Simulation summary

r²SCAN gives an added Rh atom in a-SiN:H (H content 20 at.%) (net charge +2, mean of per-cell minimum-energy sites) (remark: this method missed its lab check; the glass is a bond-switching model; the guest binds to a flaw of the glass in some cells) a NN distance around Rh of 1.61 Å.